## N-transfer step from adsorbed NHN to the Ru(10-11) surface, NHN* → NH* + N*
RPBE//rev-vdW-DF2 results
remark: not checked against measurements
reaction energy with each species adsorbed separately: -1.59 eV

## amorphous Si3N4, surface groups: 4.3 NH2/nm² + 4.3 NH/nm², reaction ZrCp(NMe2)3 → ZrC11H23N3* (in which the surface's N-Si bond parts; ZrCp(NMe2)3 = (cyclopentadienyl)tris(dimethylamido)zirconium), 1.16 nm² cell
optB88-vdW//r²SCAN+rVV10 results
remark: not checked against measurements; its edge-sharing tetrahedra may be unusually reactive; one patch of a glass that a learned potential made; other bonds change too; the slab has a lower form
ΔE_rxn (separated reactants → adsorbed products, surface annealed): -1.70 eV

## PF_ads → F_ads + P_ads on the (110) surface of molybdenum
RPBE//rev-vdW-DF2 results
remark: not checked against measurements
reaction energy with each species adsorbed separately: -0.86 eV

## H loss from cyclic C(CH2CH3)(SiH3)CHCHCHCH* to cyclic C(CH2CH3)(SiH2)CHCHCHCH* and adsorbed H on Si-terminated NiSi2(111)
r²SCAN+rVV10//rev-vdW-DF2 results
remark: not checked against measurements
reaction energy with each species adsorbed separately: -0.99 eV

## reaction Al(CH3CH(CH3)O)(N(CH3)2)* → Al(CH3CH(CH3)O)* + N(CH3)2* on Al-terminated γ-TiAl(110)
r²SCAN+rVV10//rev-vdW-DF2 results
remark: this method puts whole depositions too far uphill; the slab's lower magnetic state isn't used
reaction energy with each species adsorbed separately: 0.64 eV

## amorphous Si40C44H60 (SiC:H, [H] = 42 at.%), reaction Si-CH3 + H2 → Si-H + CH4 of one molecule with one Si-CH3 bond, lowest found in a search over such bonds
PBE0-D3(BJ) on r²SCAN+rVV10 geometries results
remark: the same calculation in r2SCAN+rVV10 missed its lab check on reaction energies; the glass is a bond-switching model
reaction energy ΔE (from the isolated molecule and bare glass, byproduct released as gas, negative if favorable): -0.47 eV

## H-transfer step from adsorbed Rh(C2H5)F5 to the Rh(111) surface, Rh(C2H5)F5* → Rh(C2H4)F5* + H*
rev-vdW-DF2 results
remark: this method puts whole depositions too far uphill
reaction energy with each species adsorbed separately: -0.32 eV

## cleavage reaction SiH2SiH2(a) → 2 SiH2(a) at the Ru/Si-terminated RuSi(110) surface (structure type CsCl)
r²SCAN+rVV10//rev-vdW-DF2 results
remark: not checked against measurements; a bond is so stretched that an adsorbate may be little more than its pieces
reaction energy with each species adsorbed separately: 0.34 eV

## Cl-transfer step from adsorbed BCl2 to the Cu(111) surface, BCl2* → BCl* + Cl*
optB88-vdW//rev-vdW-DF2 results
remark: not checked against measurements
reaction energy with each species adsorbed separately: -0.38 eV

## vitreous HfSiO4, reaction Hf-O + HCl → Hf-Cl + H-O of one molecule with one Hf-O bond, at one 2.11 Å bond picked as typical, with the attacked Hf bonded to 6 O, and the leaving O to 1 Si and 2 Hf at angles of 92° and 135° to the bond
r²SCAN+rVV10 results
remark: this method missed its lab check on reaction energies; a learned potential made the glass; other bonds change too; the search is unsure in glasses with a metal; the attacked bond doesn't fully break
product-state energy with the free molecule plus empty glass as the zero of energy (negative = more stable): 0.75 eV

## Ta(110) bearing 4.9 terrace Cl per nm², etch step *TaCl4 + *Cl → TaCl5(g) (the Ta is an adatom, and takes Cl from the terrace), 1.23 nm² cell
r²SCAN+rVV10 results
remark: not checked against measurements; its electronic state is in doubt
reaction energy to the adsorbed product in its lowest form found: 0.82 eV
negative of the adsorption energy of the gaseous product in its most stable adsorbed form found: 4.51 eV

## reaction Ti(N(CH3)2)2(NH3)Cl* → Ti(N(CH3)2)2(HCl)(NH2)* on N/Ti-terminated TiN(100)
RPBE//rev-vdW-DF2 results
remark: this method puts whole depositions too far uphill
reaction energy with each species adsorbed separately: 1.64 eV

## Ru(CO)* dissociation to Ru* + CO* over Al-terminated RuAl(100)
RPBE//rev-vdW-DF2 results
remark: this method puts whole depositions too far uphill
reaction energy with each species adsorbed separately: 1.37 eV

## bond-breaking step that turns adsorbed CH2CC into adsorbed CHCC plus hydrogen adatom on Al/Ir-terminated IrAl(110)
RPBE//rev-vdW-DF2 results
remark: not checked against measurements
reaction energy with each species adsorbed separately: 0.70 eV

## Si0.5Ge0.5(100)-(2×1), with one Cl on each dimer atom, reaction Cl* + SiH4 → H* + SiH3Cl, 1.22 nm² cell
ωB97M-V//r²SCAN+rVV10 results
remark: not checked against measurements; one random arrangement of the alloy
E(adsorbed products) − E(separated reactants): -0.39 eV
overall reaction energy, separated reactants to separated products: -0.27 eV

## clean amorphous HfO2 surface, etch step *OH + *OH → *O + H2O(g) (H2O forming from OH and a neighbouring OH; once the site has reacted with 2 HCl), 1.19 nm² cell
rev-vdW-DF2//r²SCAN+rVV10 results
remark: not checked against measurements; one patch of a glass that a learned potential made; the initial surface may have a lower form
energy of reaction with the products at infinite separation: 1.93 eV
surface reaction energy before product desorption: 0.77 eV

## bond-breaking step that turns adsorbed CH2OH into adsorbed CHOH plus hydrogen adatom on Co/Si-terminated CoSi2(110)
RPBE//rev-vdW-DF2 results
remark: not checked against measurements
reaction energy with each species adsorbed separately: 0.22 eV

## F-transfer step from adsorbed CF3C(O)O to the Ir(111) surface, CF3C(O)O* → CF2C(O)O* + F*
optB88-vdW//rev-vdW-DF2 results
remark: not checked against measurements
reaction energy with each species adsorbed separately: 0.45 eV

## Cu2O(100) with 5.6 bridging OH per nm² (a model of copper's native oxide), reaction H2 → H* + H*, 1.43 nm² cell
rev-vdW-DF2//r²SCAN+rVV10 results
remark: not checked against measurements
E(adsorbed products) − E(separated reactants): 0.05 eV

## dried amorphous SiO2, with strained, exposed Si and 1.4 free OH per nm², reaction [C6H6N]* + Ru(tmm)(CO)3 → [C6H6N]Ru(tmm)(CO)2* + CO (Ru(tmm)(CO)3 = tricarbonyl(trimethylenemethane)ruthenium) at a full inhibitor layer of aniline (bound by aniline → C6H6N* + H*; 1.4 per nm²), 1.45 nm² cell
rev-vdW-DF2//r²SCAN+rVV10 results
remark: not checked against measurements; one patch of a glass that a learned potential made; the slab has a lower form
E(adsorbed products) − E(separated reactants): 0.91 eV
overall reaction energy, separated reactants to separated products: 1.11 eV

## Ge(001)-(2×1)-H surface, reaction H* + H* → H2(g) (recombinative desorption) at the two atoms of one dimer (Ge-H and Sn-H), 2.56 nm² cell
RPBE//r²SCAN+rVV10 results
remark: not checked against measurements; the surface rearranged as it relaxed
overall reaction energy, products separated: 0.49 eV
ΔE_rxn (adsorbed products, before desorption): 0.52 eV
E_des of the gaseous product: -0.03 eV

## SiF2CH3* → CH3* + SiF2* over the Si-terminated (011) facet of IrSi (b < a < c)
RPBE//rev-vdW-DF2 results
remark: not checked against measurements
reaction energy with each species adsorbed separately: -0.61 eV

## the reaction Co(iPr-dad)* → Co(CH3CH(CH3)NCHCNCH(CH3)CH3)* + H* on Co/Si-terminated CoSi(100), iPr-dad: 1,4-diisopropyl-1,4-diazabutadiene
rev-vdW-DF2 results
remark: this method puts whole depositions too far uphill
reaction energy with each species adsorbed separately: -0.04 eV

## loss of one CH3CH(CH2)CH3 ligand from Al(CH3CH(CH2)CH3)2Cl* to form Al(CH3CH(CH2)CH3)Cl* and CH3CH(CH2)CH3* on aluminum-terminated Al3Ti(110)
optB88-vdW//rev-vdW-DF2 results
remark: this method puts whole depositions too far uphill
reaction energy with each species adsorbed separately: -0.17 eV

## surface reaction SiI2CH3_ads → CH3_ads + SiI2_ads on TaSi2(10-12), Si termination
r²SCAN+rVV10//rev-vdW-DF2 results
remark: not checked against measurements
reaction energy with each species adsorbed separately: 0.02 eV

## O-transfer step from adsorbed N2O to the Ni(111) surface, N2O* → N2* + O*
rev-vdW-DF2 results
remark: not checked against measurements
reaction energy with each species adsorbed separately: -2.68 eV

## Si30C10O55H30 supercell representing OSG (SiCOH) with 1 terminal methyl per 3 Si, reaction Si-CH3 + H2O → Si-OH + CH4 of one molecule with one Si-CH3 bond, at one 1.83 Å bond picked as typical, with the attacked Si bonded to 3 O and 1 C, and the leaving C to 3 H and 1 Si at angles of 110°, 111° and 111° to the bond
rev-vdW-DF2 on r²SCAN+rVV10 geometries results
remark: the same calculation in r2SCAN+rVV10 missed its lab check on reaction energies; the glass is a bond-switching model
reaction energy ΔE (from the isolated molecule and bare glass, byproduct released as gas, negative if favorable): -1.06 eV

## AlH2(N(CH3)3)(a) → AlH(N(CH3)3)(a) + H(a) on NiAl (110) with Al/Ni termination
optB88-vdW//rev-vdW-DF2 results
remark: this method puts whole depositions too far uphill
reaction energy with each species adsorbed separately: 0.01 eV

## the reaction Al(acac)I* → Al(acac)* + I* on Al/Rh-terminated RhAl(110), acac: acetylacetonate
RPBE//rev-vdW-DF2 results
remark: this method puts whole depositions too far uphill; a pose with a barely broken bond is lower
reaction energy with each species adsorbed separately: -0.49 eV

## Ta(NH3)F4* → TaF4* + NH3* on TaN(10-11) (ε phase, N-term.)
RPBE//rev-vdW-DF2 results
remark: this method puts whole depositions too far uphill
reaction energy with each species adsorbed separately: -0.48 eV

## SiHN(CH3)2* → SiN(CH3)2* + H* on Si-terminated TiSi(210) (b < c < a)
optB88-vdW//rev-vdW-DF2 results
remark: not checked against measurements
reaction energy with each species adsorbed separately: 0.18 eV

## OH-terminated a-WO3 (4.1 OH/nm²) as a model for tungsten native oxide, reaction OH* + BuSH → SBu* + H2O (BuSH = butanethiol), 1.46 nm² cell
optB88-vdW//r²SCAN+rVV10 results
remark: not checked against measurements; one patch of a glass that a learned potential made
overall reaction energy, separated reactants to separated products: -0.24 eV